Calculated properties

CsRbPtH2 (R3m) was studied in EV93, where its mean electronic relative permittivity equals 3.187, its long-wavelength refractive index (mean over directions) equals 1.785 and its birefringence (extraordinary less ordinary index) equals -0.113.
ordered Ga0.5Al0.5As0.5Sb0.5 (R3m, #160) (under biaxial strain of -3% in the (0001) plane, other dimensions fixed) was studied in optB88-vdW, where its energy relative to the unstrained cell equals 20.87 meV/atom and its mean in-plane stress, positive in tension equals -4.378 GPa.